* AB-type thermal ALD of Ru on Ru(0001) (A = Ru(EtCp)2, B = O2), doses: 10 Pa for 2 s then 100 Pa for 10 s, with 5 s purges: a mean-field microkinetic model on rev-vdW-DF2 (worse than guessing on published processes) (remark: this model missed its lab check; the model has no sink for the precursor's carbon, so any that stays limits growth; no growth of Ru, with solid RuO2 favoured; that may be false, as this functional puts deposition too far uphill) net Ru growth per cycle (100 °C) 0.00 atoms/nm², net Ru growth per cycle (200 °C) 0.00 atoms/nm²